{"compound": "Pd1 Sc1 Si1(100) surface", "space_group": "Pnma", "method": "r²SCAN", "electron work function [eV]": 2.74}
{"compound": "Al6 Ca1 La3 O18 Th2(10-10) surface", "space_group": "P321", "method": "r2SCAN+U", "electron work function [eV]": 3.51}
{"compound": "1T-RhTe2(0001) surface", "method": "r2SCAN+rVV10", "electron work function [eV]": 5.22}
{"compound": "HfTi3C4", "space_group": "R-3m", "system": "(01-18) surface", "method": "PBEsol", "electron work function [eV]": 4.52}
{"compound": "Al1 Co4 Mn3(102) surface", "space_group": "I4/mmm", "method": "r²SCAN", "electron work function [eV]": 4.01}
{"compound": "antiperovskite Sr3SnO(110) surface", "space_group": "Pm-3m", "method": "r2SCAN+rVV10", "electron work function [eV]": 1.83}
{"compound": "Co2 Nb2 Ni1 Si3 Ti1(111) surface", "space_group": "Pnma", "system": "ISPIN = 1", "method": "r²SCAN", "electron work function [eV]": 4.28}
{"compound": "Al1 As2 Cu1 F2 La4(0001) surface", "space_group": "P63/mmc", "method": "r²SCAN", "electron work function [eV]": 1.69}
{"compound": "HfCu2", "space_group": "P6/mmm", "system": "(11-22) surface", "method": "r²SCAN", "electron work function [eV]": 3.97}
{"compound": "Co3 Ga1(11-20) surface", "space_group": "P63/mmc", "method": "r²SCAN", "electron work function [eV]": 4.53}
{"compound": "Cu1 Rh3(112) surface", "space_group": "I4/mmm", "method": "r²SCAN", "electron work function [eV]": 5.09}
{"compound": "Cr1 La1 Si2(061) surface", "space_group": "Cmcm", "method": "r²SCAN", "electron work function [eV]": 3.68}